PBEsol ΔSCF on r²SCAN+rVV10 geometries gives a surface Zr atom (bonded to 6 O, and to N of the adsorbate; 1.5 Å below the adsorbate-free surface's top heavy atom; one of 2 alike) beside the adsorbed product of the step O-H* + Zr(NMe2)4 → O-Zr(NMe2)3* + HNMe2 on hydroxylated m-ZrO2(-111) slab with 4.5 bridge-bonded OH per nm² of surface (at a coverage of 0.75/nm²) (remark: its lab check passed, but had no case like this; the product may have lower forms; less sure for a transition metal in a compound) a Zr 3d5/2 BE shift from the substrate signal of -0.09 eV.